DFT results

When zirconium dialuminide (ZrAl2) (P6_222) (cell parameters taken from ZrSi2) is calculated with HSE06, the density of states within about 0.2 eV of the Fermi energy is 0.875 states/eV per atom, the elastic stiffness coefficient c11 is -23.32 GPa, the elastic stiffness coefficient c12 is 338.9 GPa, the elastic stiffness coefficient c13 is 102.8 GPa, the elastic stiffness coefficient c33 is 343.4 GPa and the elastic stiffness coefficient c44 is -493.3 GPa.

When Sn3Ge (I-42d) is calculated with rVV10, the density of states within about 0.2 eV of the Fermi energy is 0.511 states/eV per atom.

We ran HSEsol on Pb4Ni3Pt2 (P3m1) (P = 9 GPa) and found that its density of states within about 0.2 eV of the Fermi energy is 0.335 states/eV per atom.

We ran N12 on Ni2CoFe4 (Fmm2) (biaxial ε_∥ = +3%, (001) plane) and found that its density of states within about 0.2 eV of the Fermi energy is 0.931 states/eV per atom, its spin polarization near E_F is -46.23 % and its highest spin magnetic moment among all atomic sites is 2.593 Bohr magnetons.